Q: What does PBE0-D3(BJ) give for the gas-phase reaction GeMe3(SiCl3) → GeMe3 + SiCl3?
A: The d(Ge-Si) to the leaving ligand in the reactant is 2.375 Å, the total Wiberg-Mayer bond order to the leaving ligand is 0.85, the relaxed force constant of the bond that breaks is 157 N/m, the Bader fragment charge of the leaving ligand before dissociation is -0.22 e and the unrelaxed electronic dissociation energy is 326 kJ mol⁻¹.